MnCr2Te4 (P-1)
functional: PET-OMat-S (machine-learned potential)
K0: 43 GPa

cubic perovskite SnHfO3
functional: DFT (PBEsol)
K0: 177 GPa

Ga4Al2PSb5 (P3m1)
functional: PET-OMat-S (machine-learned potential)
K0: 49 GPa

In2Al2NSb3 (P-4m2)
functional: hybrid DFT (HSE06)
K0: 63 GPa

YVB4 (P6/mmm)
functional: DFT (r2SCAN)
K0: 218 GPa

Al2TaNbO8 (Imm2)
functional: MACE-MPA-0 (machine-learned potential)
K0: 200 GPa

Sc2CuRh3Si4 (C222)
functional: PET-OMat-S (machine-learned potential)
K0: 149 GPa

NbIr2Cu (P4/mmm)
functional: SevenNet-0 (machine-learned potential)
K0: 268 GPa